DFT results

glassy Ga2O3, Ga atom (bonded to 4 O; 3.65 Å from the defect) at interstitial H (charge -1; as a hydroxyl; nearest metals Ga at 2.5 Å, Ga at 2.6 Å, Ga at 2.9 Å, Ga at 3.2 Å and Ga at 3.2 Å) | r²SCAN (remark: not checked against measurements; a learned potential made the glass; it may ionize in a larger cell; metals trap two of the electrons; without the cell's charged background, about 0.2 eV higher per unit of positive charge; with the core hole its sign may differ) | initial-state chemical shift of the Ga 1s binding energy from its mean in the defect-free film: 0.08 eV | defect-induced initial-state shift in the Ga 1s binding energy of the same atom: 0.01 eV